DFT results

Task: estimate the r2SCAN result for Mg at the Σ5 (210)[001] symmetric tilt grain boundary of Rh (fcc) (substitutional at Rh site, 3.1 solute atoms/nm²).
Answer: closest Mg-Rh approach 2.82 Å, Mg solute Bader net charge 1.61 e and extra boundary-normal displacement of the grains compared with the clean boundary (positive = expansion) 0.08 Å